First-principles data

a-InGaZnO4 model prepared by cooling at 3 K/ps, Ga atom (neighbours O at 1.79, 1.84, 1.89 and 1.95 Å; H at 2.09 Å; nearest metal Ga at 2.90 Å; 2.09 Å from the defect) at interstitial H (charge 0; as H on metal; nearest metals Zn at 1.8 Å, Ga at 2.1 Å, Ga at 2.4 Å, Ga at 2.6 Å and Ga at 3.3 Å) / HSE06 on r2SCAN geometries (remark: a learned potential made the glass; the structure isn't a minimum in HSE06; this method's Ga and In couplings were 30 to 70% too small in two measured radicals; the isotropic part lacks core polarization; this form is never the stable one in HSE06) / a_iso for ⁶⁹Ga: -114 MHz / ⁶⁹Ga principal HFCC (smallest in magnitude): -109 MHz / principal ⁶⁹Ga HFCC (middle in magnitude): -116 MHz / ⁶⁹Ga hyperfine tensor eigenvalue of greatest magnitude: -117 MHz
amorphous Ga-Zn oxide (Ga:Zn = 5:1), Ga atom (neighbours O at 1.89, 1.91, 1.94, 2.00 and 2.04 Å; nearest metal Zn at 2.99 Å; 4.45 Å from the defect) at an O vacancy (charge +1; the missing O was bonded to 2 Ga and 1 Zn; nearest metals Ga at 1.6 Å, Zn at 2.0 Å, Ga at 2.5 Å, Ga at 2.8 Å and Ga at 3.2 Å) / r2SCAN (remark: not checked against measurements; a learned potential made the glass; this method's Ga and In couplings were 30 to 70% too small in two measured radicals; the isotropic part lacks core polarization; this form is never the stable one in HSE06) / a_iso for ⁶⁹Ga: 120 MHz / ⁶⁹Ga principal HFCC (smallest in magnitude): 117 MHz / principal ⁶⁹Ga HFCC (middle in magnitude): 117 MHz / ⁶⁹Ga hyperfine tensor eigenvalue of greatest magnitude: 125 MHz
amorphous Ga2O3, Ga atom (neighbours O at 1.86, 1.87 and 1.87 Å; H at 1.53 Å; nearest metal Ga at 2.95 Å; 1.53 Å from the defect) at an O vacancy holding one H (charge 0; as H on metal; the missing O was bonded to 3 Ga; nearest metals Ga at 1.8 Å, Ga at 2.0 Å, Ga at 2.1 Å, Ga at 3.2 Å and Ga at 3.4 Å) / LAK on r2SCAN geometries (remark: not checked against measurements; a learned potential made the glass; the isotropic part lacks core polarization; this form is never the stable one in HSE06) / a_iso for ⁶⁹Ga: 222 MHz / ⁶⁹Ga principal HFCC (smallest in magnitude): 209 MHz / principal ⁶⁹Ga HFCC (middle in magnitude): 211 MHz / ⁶⁹Ga hyperfine tensor eigenvalue of greatest magnitude: 247 MHz